Relaxed structures from a DFT study of Ti(CH2)(CH3)Cp2 adsorbed on Si/Ti-terminated Ti5Si3(0001)

They can include metastable forms and reference structures, such as a clean host or a free molecule. Learned potentials proposed many of the starting structures, and made any amorphous part.

A slab (C12H15Si36Ti55, net moment 2 μB), relaxed in rev-vdW-DF2 with the first 48 atoms held:
118
Lattice="12.894 0 0 -6.447 11.1665 0 0 0 27.5" pbc="T T F"
Si 6.447 0.807 6
Si 2.525 1.458 6
Si 10.369 1.458 6
Ti 0 1.858 6
Ti 4.838 2.793 6
Ti 8.056 2.793 6
Si 0 4.529 6
Si 3.922 5.18 6
Si 8.972 5.18 6
Ti 6.447 5.58 6
Ti -1.609 6.515 6
Ti 1.609 6.515 6
Si 6.447 8.251 6
Si -2.525 8.902 6
Si 2.525 8.902 6
Ti 0 9.303 6
Ti -4.838 10.237 6
Ti 4.838 10.237 6
Ti 4.298 0 7.276
Ti 8.596 0 7.276
Ti -2.149 3.722 7.276
Ti 2.149 3.722 7.276
Ti -4.298 7.444 7.276
Ti 4.298 7.444 7.276
Ti 1.609 0.929 8.552
Ti 11.285 0.929 8.552
Ti 6.447 1.864 8.552
Si 3.922 2.264 8.552
Si 8.972 2.264 8.552
Si 0 2.915 8.552
Ti 4.838 4.651 8.552
Ti 8.056 4.651 8.552
Ti 0 5.586 8.552
Si -2.525 5.987 8.552
Si 2.525 5.987 8.552
Si 6.447 6.637 8.552
Ti -1.609 8.373 8.552
Ti 1.609 8.373 8.552
Ti 6.447 9.308 8.552
Si -3.922 9.709 8.552
Si 3.922 9.709 8.552
Si 0 10.36 8.552
Ti 4.298 0 9.829
Ti 8.596 0 9.829
Ti -2.149 3.722 9.829
Ti 2.149 3.722 9.829
Ti -4.298 7.444 9.829
Ti 4.298 7.444 9.829
Ti 0.025 1.815 11.049
Ti 4.88 2.825 11.024
Ti 6.439 5.542 11.029
Si 6.443 0.783 11.121
Si 2.586 1.488 11.131
Si 10.369 1.459 11.138
Ti 8.041 2.798 11.097
Si -0.001 4.482 11.099
Si 3.889 5.202 11.113
Si 8.98 5.19 11.101
Ti -1.589 6.512 11.092
Ti 1.568 6.536 11.086
Si 6.454 8.194 11.125
Si -2.542 8.907 11.083
Si 2.559 8.922 11.095
Ti 0.008 9.277 11.086
Ti 4.885 10.239 11.07
Ti -4.856 10.251 11.082
Ti -2.174 3.765 12.5
Ti 2.147 3.778 12.515
Ti -4.241 7.434 12.54
Ti 4.253 7.439 12.527
Ti -2.134 11.114 12.529
Ti 2.123 11.154 12.509
Ti 1.577 0.91 13.462
Ti 6.426 1.993 13.539
Si 3.861 2.227 13.509
Ti 7.869 4.521 13.469
Ti -0.013 5.569 13.472
Si 6.457 6.68 13.521
Ti -1.617 8.368 13.473
Ti 1.638 8.403 13.488
Ti 6.451 9.319 13.476
Ti 11.245 0.964 13.622
Si 0.012 2.916 13.568
Ti 4.852 4.627 13.591
Si 3.946 9.72 13.627
Si -2.502 5.99 13.719
Si 2.471 6.023 13.702
Si -3.954 9.719 13.691
Si 0.001 10.329 13.686
Si 9.009 2.24 13.791
C 6.35 3.696 15.18
C 10.13 1.743 15.311
H 7.359 4.261 15.38
H 6.709 1.394 15.494
H 11.029 2.316 15.6
H 10.135 0.696 15.685
C 6.246 2.354 15.839
C 5.208 4.431 15.782
H 5.258 5.515 15.94
Ti 8.417 2.606 16.407
H 1.507 11.118 16.44
H 8.441 5.695 16.638
C 5.082 2.324 16.686
C 4.485 3.561 16.665
H -2.058 4.494 16.682
H 4.724 1.428 17.19
H 3.586 3.851 17.209
C 8.702 4.824 17.239
C 8.107 0.655 17.282
C 9.975 4.206 17.283
H 8.998 0.331 17.843
H 7.232 0.597 17.947
C 7.836 4.116 18.12
C 9.908 3.129 18.202
H 6.78 4.322 18.285
H 10.712 2.432 18.428
C 8.59 3.077 18.724
H 8.217 2.354 19.442

A slab (C12H15Si36Ti55, net moment 3.2 μB), relaxed in rev-vdW-DF2 with the first 48 atoms held:
118
Lattice="12.894 0 0 -6.447 11.1665 0 0 0 27.5" pbc="T T F"
Si 6.447 0.807 6
Si 2.525 1.458 6
Si 10.369 1.458 6
Ti 0 1.858 6
Ti 4.838 2.793 6
Ti 8.056 2.793 6
Si 0 4.529 6
Si 3.922 5.18 6
Si 8.972 5.18 6
Ti 6.447 5.58 6
Ti -1.609 6.515 6
Ti 1.609 6.515 6
Si 6.447 8.251 6
Si -2.525 8.902 6
Si 2.525 8.902 6
Ti 0 9.303 6
Ti -4.838 10.237 6
Ti 4.838 10.237 6
Ti 4.298 0 7.276
Ti 8.596 0 7.276
Ti -2.149 3.722 7.276
Ti 2.149 3.722 7.276
Ti -4.298 7.444 7.276
Ti 4.298 7.444 7.276
Ti 1.609 0.929 8.552
Ti 11.285 0.929 8.552
Ti 6.447 1.864 8.552
Si 3.922 2.264 8.552
Si 8.972 2.264 8.552
Si 0 2.915 8.552
Ti 4.838 4.651 8.552
Ti 8.056 4.651 8.552
Ti 0 5.586 8.552
Si -2.525 5.987 8.552
Si 2.525 5.987 8.552
Si 6.447 6.637 8.552
Ti -1.609 8.373 8.552
Ti 1.609 8.373 8.552
Ti 6.447 9.308 8.552
Si -3.922 9.709 8.552
Si 3.922 9.709 8.552
Si 0 10.36 8.552
Ti 4.298 0 9.829
Ti 8.596 0 9.829
Ti -2.149 3.722 9.829
Ti 2.149 3.722 9.829
Ti -4.298 7.444 9.829
Ti 4.298 7.444 9.829
Ti -1.585 6.53 11.013
Ti 1.57 6.542 11.041
Ti 0.004 9.251 11.048
Ti 4.879 10.262 11.046
Si 6.453 0.757 11.117
Si 2.558 1.478 11.09
Si 10.358 1.474 11.069
Ti 0.011 1.831 11.089
Ti 4.872 2.812 11.088
Ti 8.038 2.808 11.089
Si -0.001 4.497 11.092
Si 3.882 5.209 11.118
Si 9.017 5.207 11.133
Ti 6.45 5.556 11.092
Si 6.456 8.236 11.067
Si -2.555 8.918 11.1
Ti -4.858 10.264 11.086
Si 2.563 8.924 11.23
Ti 4.278 0.011 12.538
Ti 8.654 0.059 12.53
Ti 2.14 3.7 12.538
Ti 10.77 3.669 12.539
Ti 4.383 7.466 12.528
Ti 8.556 7.49 12.538
Ti 0.003 5.734 13.424
Ti -1.49 8.314 13.44
Ti 1.64 0.949 13.483
Ti 11.305 0.953 13.454
Ti 6.458 1.879 13.473
Ti 8.023 4.632 13.473
Ti 4.853 4.657 13.477
Si -2.581 5.957 13.484
Si 2.559 6.008 13.512
Ti 6.475 9.315 13.453
Si 0.035 10.377 13.519
Si 3.995 9.751 13.58
Si 3.965 2.292 13.697
Si 8.949 2.297 13.739
Si 0.018 2.916 13.712
Si 6.463 6.601 13.744
Si -3.916 9.727 13.696
Ti 1.567 8.347 13.987
C -0.187 7.343 15.039
H -0.28 6.261 15.355
H -1.188 7.731 15.405
H 2.148 9.647 15.489
H 2.945 7.995 15.558
H 1.811 5.229 16.045
H -1.764 9.783 16.003
C 2.334 8.743 16.136
H 0.599 10.984 16.353
H 3.068 9.148 16.851
C -1.125 9.678 16.879
C 1.534 5.676 16.998
Ti 0.567 7.914 17.095
C 0.112 10.327 17.069
H -0.592 5.017 17.259
C 0.269 5.567 17.635
H 3.405 6.73 17.602
C 2.371 6.473 17.813
C -1.402 8.901 18.036
H -2.285 8.286 18.197
C 0.605 9.97 18.352
C 0.328 6.293 18.844
H 1.54 10.308 18.792
C 1.627 6.866 18.951
C -0.349 9.12 18.96
H -0.482 6.394 19.56
H 1.989 7.488 19.766
H -0.274 8.697 19.957

A slab (C12H15Si36Ti55, net moment 2 μB), relaxed in rev-vdW-DF2 with the first 48 atoms held:
118
Lattice="12.894 0 0 -6.447 11.1665 0 0 0 27.5" pbc="T T F"
Si 6.447 0.807 6
Si 2.525 1.458 6
Si 10.369 1.458 6
Ti 0 1.858 6
Ti 4.838 2.793 6
Ti 8.056 2.793 6
Si 0 4.529 6
Si 3.922 5.18 6
Si 8.972 5.18 6
Ti 6.447 5.58 6
Ti -1.609 6.515 6
Ti 1.609 6.515 6
Si 6.447 8.251 6
Si -2.525 8.902 6
Si 2.525 8.902 6
Ti 0 9.303 6
Ti -4.838 10.237 6
Ti 4.838 10.237 6
Ti 4.298 0 7.276
Ti 8.596 0 7.276
Ti -2.149 3.722 7.276
Ti 2.149 3.722 7.276
Ti -4.298 7.444 7.276
Ti 4.298 7.444 7.276
Ti 1.609 0.929 8.552
Ti 11.285 0.929 8.552
Ti 6.447 1.864 8.552
Si 3.922 2.264 8.552
Si 8.972 2.264 8.552
Si 0 2.915 8.552
Ti 4.838 4.651 8.552
Ti 8.056 4.651 8.552
Ti 0 5.586 8.552
Si -2.525 5.987 8.552
Si 2.525 5.987 8.552
Si 6.447 6.637 8.552
Ti -1.609 8.373 8.552
Ti 1.609 8.373 8.552
Ti 6.447 9.308 8.552
Si -3.922 9.709 8.552
Si 3.922 9.709 8.552
Si 0 10.36 8.552
Ti 4.298 0 9.829
Ti 8.596 0 9.829
Ti -2.149 3.722 9.829
Ti 2.149 3.722 9.829
Ti -4.298 7.444 9.829
Ti 4.298 7.444 9.829
Ti 8.032 2.817 10.999
Ti 1.562 6.534 11.033
Si 6.452 0.791 11.103
Si 2.526 1.461 11.135
Si 10.312 1.487 11.134
Ti -0.02 1.821 11.078
Ti 4.854 2.82 11.124
Si -0.005 4.498 11.076
Si 9.005 5.199 11.116
Ti 6.445 5.534 11.059
Ti -1.58 6.544 11.087
Si 6.44 8.2 11.111
Si -2.575 8.928 11.105
Si 2.529 8.912 11.06
Ti -0.022 9.284 11.083
Ti -4.893 10.248 11.065
Ti 4.851 10.25 11.091
Si 3.889 5.208 11.191
Ti 4.327 0.01 12.5
Ti 2.121 3.725 12.495
Ti -2.116 3.775 12.515
Ti -4.283 7.426 12.535
Ti 4.253 7.508 12.524
Ti 2.134 11.095 12.523
Ti 1.584 8.381 13.441
Ti 11.312 0.909 13.469
Ti 6.464 2.057 13.472
Si 9.043 2.217 13.457
Ti -0.011 5.568 13.462
Si 2.465 6.013 13.541
Ti -1.646 8.402 13.487
Ti 6.436 9.328 13.471
Ti 1.689 0.982 13.647
Ti 8.005 4.591 13.567
Si 6.415 6.661 13.573
Si -3.944 9.72 13.6
Si -0.013 2.893 13.655
Si -2.491 6.018 13.697
Si 3.947 9.737 13.74
Si -0.014 10.34 13.681
Si 3.896 2.276 13.773
Ti 4.857 4.626 13.754
C 6.653 3.594 15.204
C 2.943 1.688 15.346
H 4.084 5.715 15.307
H 6.182 1.295 15.353
H 5.758 4.244 15.547
H 2.971 0.64 15.701
H 2.067 2.251 15.728
C 7.889 4.232 15.75
C 6.674 2.21 15.787
H 7.879 5.295 16.027
C 3.98 4.958 16.143
Ti 4.582 2.825 16.357
H 2.899 4.981 16.366
C 7.913 2.059 16.527
C 8.592 3.249 16.534
H 8.267 1.109 16.927
H 4.518 5.491 16.944
H 9.552 3.432 17.017
H 3.598 0.311 17.88
C 3.983 1.299 18.121
H 6.184 0.958 18.224
H 2.125 2.55 18.218
C 5.341 1.638 18.294
C 3.207 2.478 18.301
C 5.417 3.032 18.573
C 4.093 3.536 18.606
H 6.332 3.601 18.723
H 3.803 4.562 18.809

A slab (C12H15Si36Ti55, net moment 2.7 μB), relaxed in rev-vdW-DF2 with the first 48 atoms held:
118
Lattice="12.894 0 0 -6.447 11.1665 0 0 0 27.5" pbc="T T F"
Si 6.447 0.807 6
Si 2.525 1.458 6
Si 10.369 1.458 6
Ti 0 1.858 6
Ti 4.838 2.793 6
Ti 8.056 2.793 6
Si 0 4.529 6
Si 3.922 5.18 6
Si 8.972 5.18 6
Ti 6.447 5.58 6
Ti -1.609 6.515 6
Ti 1.609 6.515 6
Si 6.447 8.251 6
Si -2.525 8.902 6
Si 2.525 8.902 6
Ti 0 9.303 6
Ti -4.838 10.237 6
Ti 4.838 10.237 6
Ti 4.298 0 7.276
Ti 8.596 0 7.276
Ti -2.149 3.722 7.276
Ti 2.149 3.722 7.276
Ti -4.298 7.444 7.276
Ti 4.298 7.444 7.276
Ti 1.609 0.929 8.552
Ti 11.285 0.929 8.552
Ti 6.447 1.864 8.552
Si 3.922 2.264 8.552
Si 8.972 2.264 8.552
Si 0 2.915 8.552
Ti 4.838 4.651 8.552
Ti 8.056 4.651 8.552
Ti 0 5.586 8.552
Si -2.525 5.987 8.552
Si 2.525 5.987 8.552
Si 6.447 6.637 8.552
Ti -1.609 8.373 8.552
Ti 1.609 8.373 8.552
Ti 6.447 9.308 8.552
Si -3.922 9.709 8.552
Si 3.922 9.709 8.552
Si 0 10.36 8.552
Ti 4.298 0 9.829
Ti 8.596 0 9.829
Ti -2.149 3.722 9.829
Ti 2.149 3.722 9.829
Ti -4.298 7.444 9.829
Ti 4.298 7.444 9.829
Ti 4.885 2.816 11.048
Ti 8.013 2.814 11.041
Ti 6.446 5.552 11.012
Ti -0.001 9.255 11.048
Si 2.571 1.477 11.118
Si 10.324 1.478 11.118
Ti 0 1.819 11.088
Si -0.001 4.49 11.089
Si 3.893 5.198 11.1
Si 8.999 5.197 11.09
Ti -1.579 6.519 11.089
Ti 1.577 6.519 11.086
Si 6.447 8.198 11.134
Si -2.545 8.903 11.068
Si 2.543 8.903 11.067
Ti -4.86 10.246 11.089
Ti 4.86 10.246 11.091
Si 6.447 0.763 11.229
Ti -2.135 3.74 12.538
Ti 2.128 3.735 12.536
Ti -4.239 7.449 12.539
Ti 4.238 7.456 12.539
Ti -2.17 11.085 12.529
Ti 2.171 11.083 12.53
Ti 4.949 4.578 13.441
Ti 7.931 4.575 13.42
Ti 1.601 0.912 13.473
Ti 11.285 0.914 13.477
Si 3.922 2.224 13.515
Si 8.967 2.225 13.513
Ti -0.002 5.549 13.483
Si 6.445 6.702 13.483
Ti -1.621 8.345 13.454
Ti 1.619 8.346 13.454
Ti 6.447 9.347 13.473
Si 0 10.276 13.585
Si -0.004 2.864 13.698
Si -2.515 5.971 13.712
Si 2.512 5.973 13.696
Si -3.962 9.712 13.739
Si 3.962 9.713 13.743
Ti 6.443 1.916 13.989
C 6.446 3.939 15.038
H 7.347 4.544 15.355
H 5.62 4.627 15.401
H 5.579 0.788 15.479
H 7.408 0.893 15.589
H 3.517 3.991 15.911
C 6.446 1.064 16.145
H 9.269 3.067 16.085
H 3.682 1.38 16.462
C 3.927 3.563 16.825
H 6.427 0.226 16.86
C 8.735 3.169 17.028
C 3.997 2.186 17.121
Ti 6.303 3.015 17.097
H 8.366 5.375 17.15
C 8.254 4.383 17.584
H 8.631 1.064 17.767
C 8.39 2.115 17.907
C 4.445 4.284 17.934
H 4.523 5.367 18.012
C 4.546 2.043 18.422
C 7.61 4.079 18.802
H 4.73 1.103 18.937
C 4.787 3.34 18.935
C 7.689 2.671 19.003
H 7.141 4.799 19.466
H 7.288 2.12 19.849
H 5.182 3.569 19.919

A slab (C12H15Si36Ti55, net moment 0.9 μB), relaxed in rev-vdW-DF2 with the first 48 atoms held:
118
Lattice="12.894 0 0 -6.447 11.1665 0 0 0 27.5" pbc="T T F"
Si 6.447 0.807 6
Si 2.525 1.458 6
Si 10.369 1.458 6
Ti 0 1.858 6
Ti 4.838 2.793 6
Ti 8.056 2.793 6
Si 0 4.529 6
Si 3.922 5.18 6
Si 8.972 5.18 6
Ti 6.447 5.58 6
Ti -1.609 6.515 6
Ti 1.609 6.515 6
Si 6.447 8.251 6
Si -2.525 8.902 6
Si 2.525 8.902 6
Ti 0 9.303 6
Ti -4.838 10.237 6
Ti 4.838 10.237 6
Ti 4.298 0 7.276
Ti 8.596 0 7.276
Ti -2.149 3.722 7.276
Ti 2.149 3.722 7.276
Ti -4.298 7.444 7.276
Ti 4.298 7.444 7.276
Ti 1.609 0.929 8.552
Ti 11.285 0.929 8.552
Ti 6.447 1.864 8.552
Si 3.922 2.264 8.552
Si 8.972 2.264 8.552
Si 0 2.915 8.552
Ti 4.838 4.651 8.552
Ti 8.056 4.651 8.552
Ti 0 5.586 8.552
Si -2.525 5.987 8.552
Si 2.525 5.987 8.552
Si 6.447 6.637 8.552
Ti -1.609 8.373 8.552
Ti 1.609 8.373 8.552
Ti 6.447 9.308 8.552
Si -3.922 9.709 8.552
Si 3.922 9.709 8.552
Si 0 10.36 8.552
Ti 4.298 0 9.829
Ti 8.596 0 9.829
Ti -2.149 3.722 9.829
Ti 2.149 3.722 9.829
Ti -4.298 7.444 9.829
Ti 4.298 7.444 9.829
Ti 4.854 2.818 11.04
Ti 8.016 2.823 11.034
Ti 1.569 6.566 11.029
Si 6.438 0.786 11.089
Si 2.558 1.475 11.121
Si 10.326 1.46 11.12
Ti -0.013 1.833 11.133
Si 0.006 4.519 11.139
Ti 6.434 5.554 11.087
Ti -1.575 6.543 11.056
Si 6.449 8.226 11.071
Si -2.524 8.921 11.056
Si 2.571 8.929 11.084
Ti 0.02 9.294 11.07
Ti -4.847 10.254 11.085
Ti 4.873 10.259 11.053
Si 3.855 5.21 11.192
Si 9.021 5.214 11.153
Ti -2.106 3.693 12.435
Ti 2.064 3.665 12.549
Ti 4.317 7.477 12.539
Ti -4.271 7.559 12.48
Ti -2.147 11.109 12.541
Ti 2.107 11.131 12.518
Ti 6.415 1.999 13.426
Si 2.576 5.921 13.427
Ti -1.565 8.327 13.448
Ti 1.586 8.337 13.437
Ti 6.442 9.4 13.394
Ti 1.577 0.93 13.486
Ti 7.98 4.608 13.534
Si -2.625 5.937 13.458
Ti 11.193 0.966 13.591
Si 3.884 2.23 13.557
Si 8.968 2.258 13.614
Ti 4.913 4.587 13.578
Si 6.509 6.709 13.619
Si 3.924 9.715 13.655
Si -0.004 10.348 13.682
Si -0.045 2.903 13.788
Si -3.956 9.749 13.757
Ti -0.036 5.69 13.962
C 9.904 1.637 15.199
C 6.546 3.622 15.204
Ti 10.282 3.804 15.179
H 10.996 1.636 15.522
H 6.642 2.561 15.542
C 7.118 5.875 15.527
C -0.708 7.199 15.513
C 0.735 7.225 15.506
C 7.76 4.514 15.585
H -1.326 8.12 15.599
H 1.314 8.174 15.564
C 5.367 4.341 15.78
H 9.302 1.075 15.923
C 5.684 5.684 15.874
C -1.107 5.905 16.034
C 1.194 5.961 16.024
H 7.66 6.726 15.952
H 4.45 3.864 16.124
H 2.234 5.674 16.16
H 5.033 6.484 16.225
C 0.078 5.179 16.359
H -2.114 5.699 16.414
H 8.249 4.255 16.538
H 0.116 4.181 16.788
C 10.267 3.494 17.366
H -1.642 3.049 17.601
H 9.506 2.776 17.706
H 10.165 4.408 17.977
